First-principles data

Q: What does MACE-MPA-0 (machine-learned potential) give for Pd2Ni3In2 (space group C2/m)?
A: The lowest optical phonon at the zone centre (negative if imaginary) is 68.49 cm⁻¹.

Q: What does SevenNet-0+D3(BJ) (machine-learned potential) give for C$_{5}$H$_{7}$F$_{2}$N$_{5}$ (space group Pnma)?
A: The lowest optical phonon at the zone centre (negative if imaginary) is 21.73 cm⁻¹.

Q: What does PET-OMat-S (machine-learned potential) give for VRuCoIn (space group P4mm)?
A: The lowest optical phonon at the zone centre (negative if imaginary) is 114.8 cm⁻¹.

Task: estimate the PET-OMat-S (machine-learned potential) result for the Nb-Fe-Sn compound Nb$_{2}$Fe$_{3}$Sn$_{2}$ (space group R3m).
Answer: lowest optical phonon at the zone centre (negative if imaginary) 120.1 cm⁻¹

Task: estimate the MACE-MPA-0+D3(BJ) (machine-learned potential) result for HgInTeI (space group P3m1).
Answer: lowest optical phonon at the zone centre (negative if imaginary) 21.10 cm⁻¹

Q: What does GGA-PBEsol give for Lu3NbO7 (space group Cmcm)?
A: The lowest optical phonon at the zone centre (negative if imaginary) is -94.47 cm⁻¹, the mean electronic relative permittivity is 5.181 and the long-wavelength refractive index (mean over directions) is 2.276.

Q: What does r2SCAN+rVV10 give for C$_{5}$FeS$_{5}$ (space group C2/c) (at 2 GPa)?
A: The lowest optical phonon at the zone centre (negative if imaginary) is 30.70 cm⁻¹.

Task: estimate the GGA-PBEsol result for Tl3SbBr6 (space group Fm-3m).
Answer: lowest optical phonon at the zone centre (negative if imaginary) -47.43 cm⁻¹

Task: estimate the GGA-PBEsol result for Sc$_{4}$BSb$_{2}$ (space group I4/mmm).
Answer: lowest optical phonon at the zone centre (negative if imaginary) 90.16 cm⁻¹

Task: estimate the SevenNet-0 (machine-learned potential) result for potassium carbodiimide (K$_{2}$CN$_{2}$) (space group I4/mmm).
Answer: lowest optical phonon at the zone centre (negative if imaginary) 66.64 cm⁻¹

Task: estimate the GGA-PBEsol result for the Ag-Zn-Al compound Ag$_{2}$Zn$_{3}$Al$_{3}$ (space group R32).
Answer: lowest optical phonon at the zone centre (negative if imaginary) 63.89 cm⁻¹

Q: What does r2SCAN+D3(BJ) give for CClN (space group Pmmn) (at 3 GPa)?
A: The lowest optical phonon at the zone centre (negative if imaginary) is 93.19 cm⁻¹.

Task: estimate the SevenNet-l3i5 (machine-learned potential) result for PtCo5Al6 (space group Cmmm).
Answer: lowest optical phonon at the zone centre (negative if imaginary) 95.49 cm⁻¹

Task: estimate the MACE-MPA-0+D3(BJ) (machine-learned potential) result for MgHgMn$_{2}$Te$_{4}$ (magnesium mercury manganese telluride) (space group R3m) (remark: not the ground state).
Answer: lowest optical phonon at the zone centre (negative if imaginary) 20.78 cm⁻¹

Task: estimate the vdW-DF3-opt1 result for palladium silicide (Pd$_{2}$Si) (space group Fm$\bar{3}$m).
Answer: lowest optical phonon at the zone centre (negative if imaginary) 187.2 cm⁻¹

Q: What does Stillinger-Weber (force field) give for Cd3Zn3S2Se4 (space group P3m1)?
A: The lowest optical phonon at the zone centre (negative if imaginary) is 38.09 cm⁻¹.